First-principles data

compound	space group	system	method	remark	result	experimental value
As4S4 (arsenic monosulfide)	C2/c	(10-1) slab	r2SCAN+rVV10	-	γ_surf 0.18 J/m2	-
MgZn8As2Se6	Imm2	-	r2SCAN+rVV10	-	volume 22.1 A^3/atom	-
Ba2ZrTiS6	P21/c	-	r²SCAN	-	electronic dielectric permittivity εel (r2SCAN meta-GGA) 7.68	-
Hg3Ga2Sn6I14Br2Cl8	P-1	-	r²SCAN	-	magnetic moment per atom 0.00 μB/atom	-
Y2Pd5Si2	P4/mmm	-	r²SCAN	-	D_calc 8.29 g cm⁻³; decomposition energy ΔEd (compound minus competing phases) -6 meV per atom; E_coh per atom 5.20 eV/atom; total DOS at the Fermi energy 0.29 per eV per atom	-
NaCa3SiS3	Pban	-	r²SCAN	-	D_calc 2.41 g cm⁻³; decomposition energy ΔEd (compound minus competing phases) 38 meV per atom; E_coh per atom 4.43 eV/atom	-
V4Si4O13	P-1	-	r2SCAN+U	-	rigidity modulus 55 GPa; Young's modulus E 143 GPa	-
cubic titanium disulphide	Fd-3m	-	r2SCAN+rVV10	-	rigidity modulus 35 GPa; Young's modulus E 88 GPa	-
CoAs	Pnma	-	r²SCAN	-	rigidity modulus 86 GPa; Young's modulus E 219 GPa	-
La10Bi8O27	P1	-	HSE06	-	calculated direct band gap 2.31 eV; calculated electronic band gap Eg with SOC included 2.19 eV; D_calc 7.10 g cm⁻³; decomposition energy ΔEd (compound minus competing phases) 6 meV per atom	-
La3ThO6I	Cmcm	-	HSE06	-	calculated electronic band gap 3.89 eV	-
Sr3Sn5	Cmcm	-	r²SCAN	-	formation energy -0.63 eV/atom	-
AgIrO3	Pmma	-	r²SCAN	the magnetic order is undecided	largest local moment 0.11 μ_B; absolute spin polarisation at the Fermi level 10 %; energy of the lowest non-ferromagnetic order relative to the ferromagnetic state 1 meV per magnetic atom	-
LiTiV2F15	R3c	-	r2SCAN+U+rVV10	-	formation energy -3.02 eV/atom	-
V13S24	R-3	-	r²SCAN	-	formation energy -1.07 eV/atom	-
SrLaMgPN4	I-4	-	an estimate of Ce³⁺'s light (r2SCAN+U ΔSCF and a learned potential's force constants)	-	estimated ΔE_Stokes(Ce³⁺) 0.31 eV; estimated bandwidth of each component of the Ce³⁺ emission doublet at 300 K 225 meV	-
Al2O3 (aluminum(III) oxide)	R-3	(21-34) slab	r²SCAN	-	γ_surf 1.66 J/m2	Al2O3 (phase not stated): mean surface energy 0.905 J/m² (face)
Cd4TeS7	R3	-	the study of doping limits (r2SCAN+rVV10, against HSE06's band edges)	-	p-type pinning energy relative to the VBM 0.00 eV	-
UCoGeH2	P63/mmc	(11-24) surface	PBEsol	-	E_vac − EF 3.90 eV	-
Mn5Ge3	P63/mcm	-	r²SCAN	-	D_calc 7.30 g cm⁻³; decomposition energy ΔEd (compound minus competing phases) -32 meV per atom; E_coh per atom 3.67 eV/atom; total DOS at the Fermi energy 0.41 per eV per atom	-
SrCaSiO4	P21/c	-	r2SCAN+U, at the ground state's structure	-	Ce(III) 5d level depth below EC (est.) 0.92 eV	-
monoclinic lanthanum orthotantalate	-	vacancy on the O sublattice (V_O)	the study of a defect (r2SCAN, against HSE06's band edges)	-	formation energy of V_O at midgap in the O-poor limit -1.41 eV	-
YB3O6 (yttrium metaborate)	C2/c	-	r²SCAN	-	formation energy -2.90 eV/atom	-
HgFe16Ge7O32	Cm	-	r2SCAN+U	the magnetic order is undecided	largest local moment 3.86 μ_B; saturation magnetization 0.00 T; energy of the lowest non-ferromagnetic order relative to the ferromagnetic state -11 meV per magnetic atom	-